DFT results

| Compound | Case | Functional | Remark | Result |
|---|---|---|---|---|
| surface-hydroxylated α-Al2O3(0001) with bridge-bonded OH at an areal density of 15.3 nm⁻² | band of the Al-O stretch of OH bonded to two Al (mixed with the bend of OH bonded to two Al; one mode per cell) at the reacting site before the step O-H* + (O)2MoF4* → (O)3MoF3* + HF (earlier: MoF6 binds at O-H and loses F as HF, then the grafted group loses F as HF to another O-H), 1.4 nm² per periodic cell | r2SCAN+rVV10 | such values missed their lab check in r2SCAN+rVV10; less sure, as it couples to atoms that were held | harmonic wavenumber 719 cm-1 |
| the reaction CHC(O)CHCO* → CC(O)CHCO* + H* on Rh(100) | - | harmonic transition-state theory on rev-vdW-DF2 | this method missed its lab check on barriers | log10 of the forward rate constant in s⁻¹ (200 °C) 7.7; log10 of the forward rate constant in s⁻¹ (300 °C) 8.8; log10 of the forward rate constant in s⁻¹ (400 °C) 9.6; log10 of the backward rate constant in s⁻¹ (300 °C, per site at unit coverages) 7.1 |
| amorphous phase of In-Ga-Zn-O with 5:1:6 cation stoichiometry | Ga atom (bonded to 4 O; 3.29 Å from the defect) at an O vacancy holding one H (charge +1; as H on metal; the missing O was bonded to 2 In and 2 Zn; nearest metals Zn at 2.0 Å, In at 2.1 Å, In at 2.1 Å, Ga at 3.7 Å and Ga at 3.7 Å) | DFT (r2SCAN) | such values missed their lab check; a learned potential made the glass; includes a lasting rearrangement of the glass | quadrupole coupling C_Q of ⁷¹Ga -12.3 MHz; field-gradient asymmetry η 0.40 |
| a-SiO2 (4.1 OH/nm²) | band of the N-C stretch of CH3 bonded to N (mixed with the N-C stretch of CH2 bonded to C and N; C-C stretch of CH3 bonded to C; the 2nd highest in wavenumber of 3 such; 2 modes per cell) at the reacting site after the step O-H* + Hf(NEtMe)4 → O-Hf(NEtMe)3* + HNEtMe, 1.5 nm² per periodic cell | rev-vdW-DF2 | such values missed their lab check in r2SCAN+rVV10; one small patch, and a learned potential made the glass; the product may have lower forms | harmonic wavenumber (intensity-weighted mean) 1106 cm-1 |
| a-In-Zn-O (cation ratio In:Zn = 1:2) | O atom (bonded to 2 In and 2 Zn; 3.73 Å from the defect) at an O vacancy holding two H (charge +2; as one H on metal and a hydroxyl; the missing O was bonded to 2 In and 2 Zn; nearest metals In at 2.1 Å, Zn at 2.1 Å, Zn at 2.4 Å, In at 2.8 Å and Zn at 3.0 Å) | HSE06 on r2SCAN geometries | such values missed their lab check; a learned potential made the glass | quadrupole coupling C_Q of ¹⁷O 2.64 MHz |
| wurtzite aluminium nitride | (Y_Al–Ti_Al) defect complex, most stable geometry for each charge state | hybrid DFT (HSE06) | not checked against measurements | change in formation energy at a hydrostatic volume change of -1.5% (charge -1, Fermi level at the valence band top) 371 meV; change in formation energy at a hydrostatic volume change of +1.5% (charge -1, Fermi level at the valence band top) -366 meV; change in formation energy at -2% biaxial strain in the (001) plane (charge -1, Fermi level at the valence band top) 1275 meV; change in formation energy at +2% biaxial strain in the (001) plane (charge -1, Fermi level at the valence band top) -1281 meV; change in formation energy at -1% strain under uniaxial stress along [100] in the most favourable orientation (charge -1, Fermi level at the valence band top) 226 meV; change in formation energy at +1% strain under uniaxial stress along [100] in the most favourable orientation (charge -1, Fermi level at the valence band top) -240 meV |
| 4H-carborundum | (Ti_Si–Mg_Si) defect complex, 4H polytype, charge -2, on the Si site with 4 C at 1.88 to 1.89 Å, atom: C with 2 Si at 1.80 to 1.81 Å, 1 Ti at 1.91 Å and 1 Mg at 2.09 Å, 1.9 Å from the defect | PBEsol ΔSCF on r2SCAN geometries | such values missed their lab check | core-level C 1s binding-energy shift (relative to the same site in the perfect crystal) -2.08 eV; core-level C 1s binding-energy shift (relative to the mean over C's sites in the perfect crystal) -2.10 eV |
| Ru(EtCp)(dmpd) adsorbed on Ru(10-15) precovered with 5.9 NH per nm² | 1.69 nm² cell, dmpd: 2,4-dimethylpentadienyl | RPBE//rev-vdW-DF2 | the search may have missed a lower arrangement of the layer; a rough estimate, and no saddle; the path's top lies elsewhere | energy to press the molecule through the layer, relative to the gas 3.64 eV |
| clean Cu2O(111) slab | Ru atom (bonded to 10 C) of intact adsorbed Ru(EtCp)2, adsorption density 0.81 nm⁻² | HSE06 ΔSCF on r2SCAN+rVV10 geometries | its lab check passed, but had no case like this; another termination may be more stable; the surface is metastable, as it has a lower form; its calibration, in a metal, may not carry over; less sure, as electrons probably drifted into a level that the hole pulls down; less sure for a transition metal in a compound | core-level Ru 3d5/2 binding energy (from the vacuum level of the adsorbate-free surface, calibrated to one measured line) 285.72 eV |
| monoclinic gallia | (Si_Ga–Li_Ga) defect complex, charge +1, spin 1, on the Ga site with 4 O at a mean 1.84 Å and the Ga site with 4 O at a mean 1.84 Å, about C1 symmetry, nucleus: O with 2 Ga at 1.90 to 2.01 Å and 1 Li at 1.95 Å, 2.95 Å from the atom with the most spin | hybrid DFT (HSE06) | - | isotropic ¹⁷O hyperfine coupling a -30.0 MHz; axial ¹⁷O hyperfine coupling b (A∥ = a + 2b) -63.3 MHz; quadrupole coupling eQVzz/h of ¹⁷O -12.4 MHz; field-gradient asymmetry η 0.49; net spin on the atom (in its Voronoi cell) 0.832 electrons; net s spin on the atom (in its PAW sphere) 0.013 electrons |
| on-surface decomposition of Al(CH3CH(CH2)CH3)3Cl* to Al(CH3CH(CH2)CH3)2Cl* and CH3CH(CH2)CH3* on the Al-terminated D023 ZrAl3(110) slab | - | optB88-vdW//rev-vdW-DF2 | the same calculation in rev-vdW-DF2 missed its lab check; the barrier may be too low, as DFT didn't follow the whole path | activation barrier from the adsorbed reactant 0.46 eV |
| AlCl3 adsorbed on the Sc-precovered (10.3 nm⁻²), Al/Sc-terminated (111) surface of Al3Sc | slab cell with a surface area of 1.16 nm² | rev-vdW-DF2 | this method missed its lab check on clean surfaces; the program warned about an electronic state; an adsorbed state may be short-lived; it may split as it lands | adsorption energy (negative if bound) -4.16 eV; change in adsorption energy from the clean surface (positive if weaker) -2.36 eV |